crystal & case & functional & remark & result \\
\hline
SnCl4 adsorbed on fluorinated monoclinic HfO2(-111), with 18.3 F per nm² & coverage 0.76 per nm², intact & HSE06-D3//r²SCAN+rVV10 & not checked against measurements; the surface is metastable, as it has a lower form & E$_{ad}$ (negative values indicate attraction to the surface) -0.69 eV \\
H_O (one H on an O site) in amorphous In-Ga-Zn oxide with In:Ga:Zn = 2:3:1 & - & HSE & a learned potential made the glass; not checked against measurements; the RPA puts such levels lower in energy; some of its traps are shallow in r2SCAN, and may ionise in a larger cell & site-to-site variation (standard deviation) of the +1/-1 defect level 0.28 eV; site-to-site variation (standard deviation) of the +1/-1 level, after any energetically favourable hop at each charge 0.25 eV \\